First-principles data

| compound | space group | system | theory | remark | result | experimental value |
|---|---|---|---|---|---|---|
| surface reaction CH3C(C)CC(CH2)CH2_ads → CH3C(C)CC(CH)CH2_ads + H_ads on single-crystal Ru(10-15) | - | - | harmonic transition-state theory on rev-vdW-DF2 | this method missed its lab check on barriers | 200 °C forward rate constant, log10(k/s⁻¹) 7.5; 300 °C forward rate constant, log10(k/s⁻¹) 8.5; 400 °C forward rate constant, log10(k/s⁻¹) 9.2; log₁₀(k_−1/s⁻¹), reverse step, per site with θ = 1 for each reacting adsorbate, T = 300 °C 6.5 | - |
| Si3Ti5 | P63/mcm, No. 193 | - | RPBE on r2SCAN geometries | - | formation energy -0.75 eV atom⁻¹ | formation enthalpy -0.7486 eV/atom (hexagonal) |
| amorphous InGaZnO_x (In/Ga/Zn molar ratio 1/1/2) | - | H atom (of a hydroxyl; nearest O at 0.966 and 2.76 Å; its O has Ga at 1.89 Å (which has 4 O), Zn at 2.16 Å (3 O), In at 2.50 Å (6 O)) at interstitial H (charge -1; as a hydroxyl; nearest metals Ga at 2.5 Å, Zn at 2.8 Å, In at 2.9 Å, Ga at 3.0 Å and Zn at 3.3 Å) | r2SCAN | such values missed their lab check, which had only other elements; a learned potential made the glass; metals trap two of the electrons, and in HSE06 such forms are almost never as stable as charge +1; includes a lasting rearrangement of the glass | C_Q(²H) 0.300 MHz; η (EFG) 0.05 | - |
| diamond cubic Si | - | gold-carbon pair (Au_Si–C_Si), total magnetic moment 1 μB for q = 0 and 2 μB for q = -1 | r2SCAN | the spin is unsure; this method missed its lab check | acceptor ionization energy (−1/0) 0.43 eV; (−1/0) defect level below the bottom of the conduction band 0.35 eV | - |
| alpha-quartz O2Si | P3221, No. 154 | fluorine-vacancy pair (F_O–Va_Si), charge +1, C1 symmetry, local vibrational mode: the highest of 2 found about its light atoms, an asymmetric O-O-Si stretch, in a phonon gap | r2SCAN | further local modes may be missing | fraction of the mode's kinetic energy localized on the defect's O atom 0.38; fraction of the mode's kinetic energy on one O atom 1.42 Å from the defect O atom 0.29; fractional contribution to the mode kinetic energy from an O atom in the neighbourhood of the defect 0.18; squared amplitude of the normalized mass-weighted eigenvector on a Si atom 1.67 Å from the defect O 0.04; angle between the c axis and the displacement of the defect O atom 90 deg | - |
| N5Ta4 | I4/m, No. 87 | silver interstitial (Ag_i) | PBEsol on r2SCAN geometries | not checked against measurements | dissolution energy of Ag, referenced to bulk Ag 4.37 eV | - |
| gas-phase reaction Rh(CO)3(NO) → Rh(CO)3 + NO | - | - | ωB97M-V//PBE0-D3(BJ) | not checked against measurements; unsure, as CCSD(T) disagrees | bond-breaking enthalpy at 298 K 110.4 kJ mol⁻¹; Gibbs energy change on reaction at 298 K and 1 bar 59 kJ mol⁻¹; Gibbs energy change on reaction at 500 K and 1 bar 22 kJ mol⁻¹; Gibbs energy change on reaction at 700 K and 1 bar -14 kJ mol⁻¹ | - |
| one fluorine atom introduced into the amorphous TiSi structure | - | energetically preferred site at half saturation, equilibrated with an ideal F2 gas reservoir, averaged over cells | RPBE on rescaled r2SCAN geometries | not checked against measurements; a site's energy may be too low, if the glass itself settled; a most stable site has a host atom moved to another place, and a lower one may have been missed; a learned potential made the glass | log10 gas pressure (bar, 25 °C) -79.0; log10 gas pressure (bar, 100 °C) -61.4; log10 gas pressure (bar, 400 °C) -30.2 | - |